DFT results

We ran r2SCAN meta-GGA on substitutional S on Ni sites at the (101) twin boundary of MnP-type NiSi (solute at the most compressed Ni site of the GB, 1 atom per 1.01 nm²) (remark: not checked against measurements) and found that its E_seg relative to a substitutional site in bulk NiSi (negative if bound) is -1.48 eV.